Calculated properties

When an In atom (bonded to 6 O; 3.83 Å from the defect) at interstitial H (charge +1; as a hydroxyl; nearest metals Ga at 2.5 Å, Ga at 2.6 Å, Zn at 2.6 Å, In at 2.7 Å and Ga at 2.9 Å) in amorphous InGaZnO4 of low density (5.24 g/cm³) is calculated with r²SCAN (remark: not checked against measurements; a learned potential made the glass; without the cell's charged background, about 0.2 eV higher per unit of positive charge; with the core hole its sign may differ), the initial-state In 1s core-level binding energy shift relative to the In average in the defect-free film is 0.04 eV and the ΔE$_B$(In 1s, initial state) with respect to the same site in the defect-free cell is 0.00 eV.